DFT results

At the r2SCAN+D3(BJ) level, ZnLa2P2Te (P-6m2) (-0.75% biaxial strain in the (0001) plane) shows a calculated band gap of 1.50 eV.